With r2SCAN+rVV10, we obtain for Cs$_{3}$GdO$_{3}$ [C2/m, monoclinic] an atomic volume of 26.5 Å³ per atom.
Calculations on BaPd4SnP2 [P4/mmm] with DFT (r2SCAN) yield an atomic volume of 20.5 Å³ per atom.
With DFT (r2SCAN), we obtain for Y$_{3}$Ir$_{2}$Si$_{4}$ [C2/m, monoclinic] a first-neighbor distance r(Ir–Si) of 2.37 angstrom and a first-neighbor distance r(Y–Si) of 2.86 angstrom.
Calculations on indium(III) iodide (InI$_{3}$) [C2/c, monoclinic] with r2SCAN+rVV10 yield an average partial charge on indium by Bader partitioning of 1.18 e and an average partial charge on iodine by Bader partitioning of -0.39 e.
Calculations on La5Sb4S [I4/m] with r2SCAN+rVV10 (remark: metallic, and in good metals electrons carry most of the heat) yield a Pugh's ratio B/G of 1.74, a P-wave velocity V$_{P}$ of 4.20 km/s, a transverse sound velocity of 2.40 km/s, an average sound speed v$_{avg}$ of 2.66 km/s, a Debye characteristic temperature of 247 K and a κ$_{min}$ of 0.49 W/m·K.
Calculations on V$_{2}$FeNi$_{9}$ [P4/mmm, tetragonal] with DFT (r2SCAN) yield an atomic volume of 10.9 Å³ per atom.
With DFT (r2SCAN), we obtain for Am$_{2}$GeMoO$_{8}$ [I$\bar{4}$, tetragonal] a first-neighbor distance r(Ge–O) of 1.78 angstrom, a first-neighbor distance r(Mo–O) of 1.79 angstrom and a first-neighbor distance r(Am–O) of 2.42 angstrom.
With DFT (r2SCAN), we obtain for Nb$_{15}$W [Cmmm, orthorhombic] a lightness (L*) of 79, an a* (CIELAB colour) of 1, a b* of -2 and a C* of 2.
Calculations on La2YMgTe5 [Cmc21] with hybrid DFT (HSE06) yield a calculated E$_{g}$ of 0.00 eV.
With DFT (r2SCAN), we obtain for Ni$_{5}$RhZn$_{4}$ [P4/mmm, tetragonal] a magnetic moment per atom of 0.19 Bohr magnetons per atom.
With r2SCAN + spin-orbit coupling, we obtain for Tl$_{3}$TiCl$_{7}$ [Cm, monoclinic] a SOC-induced valence-band spin splitting of 5 meV and a conduction-band spin splitting Δ$_{c}$ of 0.00 meV.
Calculations on La$_{3}$Rh$_{4}$Al$_{7}$ [C2/m, monoclinic] with DFT (r2SCAN) yield an atomic volume of 19.1 Å³ per atom.